Q: What does HSE06 give for AuAsO$_{3}$ (C2/m)?
A: The computed band gap is 0.33 eV.